DFT results

With harmonic transition-state theory on rev-vdW-DF2, we obtain for the dissociation of adsorbed MoOCl3 into adsorbed MoCl3 and O on Mo(110) (remark: this method missed its lab check on barriers; it probably has a faster way to split; further bonds break past the saddle) a lg(k_fwd/s⁻¹) at 200 °C of 6.6, a lg(k_fwd/s⁻¹) at 300 °C of 7.6, a lg(k_fwd/s⁻¹) at 400 °C of 8.4, a log10 of the reverse rate coefficient in s⁻¹ per surface site at 300 °C, for unit coverages of the reacting species of 8.7 and a log10 of the reaction probability per gas-surface collision at 300 °C of 0.0. Calculations on conversion of surface-bound cyclo[CCH(O)CH2CH2CCHCH2CH2] to cyclo[CCH(O)CH2CH2CCHCH2CH] by O adatoms, with OH* as co-product, on Ru(0001) with harmonic transition-state theory on optB88-vdW//rev-vdW-DF2 (remark: the same calculation in rev-vdW-DF2 missed its lab check on barriers) yield a log10 of the forward rate constant in site⁻¹ s⁻¹ at 200 °C and unit coverages of -0.5, a log10 of the forward rate constant in site⁻¹ s⁻¹ at 300 °C and unit coverages of 1.9, a log10 of the forward rate constant in site⁻¹ s⁻¹ at 400 °C and unit coverages of 3.6 and a log10 of the reverse rate coefficient in s⁻¹ per surface site at 300 °C, for unit coverages of the reacting species of 4.9.